First-principles data

r²SCAN gives tetragonal calcium silver silicide (CaAg2Si2) (space group P4/nmm) a mean atomic volume of 19.3 Å³ per atom.

r2SCAN+rVV10 predicts that BeMoN2 (space group R3m) has a mean atomic volume of 8.8 Å³ per atom.

r²SCAN predicts that cubic titanium manganese cobalt germanide (TiMnCoGe) (space group F-43m) has a mean atomic volume of 12.0 Å³ per atom.

r²SCAN predicts that Ba2Ti2GeO8 (space group Cmm2) has a mean atomic volume of 16.2 Å³ per atom.

vdW-DF-cx gives rhombohedral lithium thallium sulfide (LiTlS) (space group R-3m) a mean atomic volume of 22.9 Å³ per atom.

r²SCAN gives orthorhombic cesium silver tantalum telluride (Cs2AgTaTe4) (space group Fddd) a mean atomic volume of 42.4 Å³ per atom.

r²SCAN gives rhombohedral yttrium copper sulfide (YCu3S3) (space group R-3) a mean atomic volume of 17.5 Å³ per atom.

r²SCAN predicts that rhombohedral Sc4CO3 (space group R-3m) has a mean atomic volume of 11.5 Å³ per atom.